With ωB97M-V with measured sublimation enthalpies, we obtain for the reaction 2 WOCl4(g) + 3 H2(g) → W(s) + WO2Cl2(g) + 6 HCl(g) (remark: this method missed its lab check) a heat of reaction at 298 K (ΔH) of 0.44 eV.
Calculations on the reaction Ti(C6H6)2(g) + SiH3N(CH3)2(g) → TiSi(s) + 2 C6H6(g) + CH3NCH2(g) + 2 H2(g) with CCSD(T) with measured sublimation enthalpies and rev-vdW-DF2's formation energy of the solid yield a heat of reaction at 298 K (ΔH) of -0.26 eV.
With CCSD(T) with measured sublimation enthalpies, we obtain for the reaction NiCl2(g) + 1/2 N2H4(g) → Ni(s) + 1/2 N2(g) + 2 HCl(g) a heat of reaction at 298 K (ΔH) of -1.68 eV.
Calculations on the reaction Ni(dmap)2(g) + 3 SiH2Cl2(g) → NiSi2(s) + CH3N(CH3)CH2C(CH3)O(g) + CH3CHCH2(g) + CH3NCH2(g) + SiCl2(g) + H2(g) + 4 HCl(g) + H2O(g) (dmap: 1-dimethylamino-2-propoxide) with ωB97M(2) with measured sublimation enthalpies and rev-vdW-DF2's formation energy of the solid (remark: the same calculation in ωB97M-V missed its lab check) yield a heat of reaction at 298 K (ΔH) of 5.36 eV.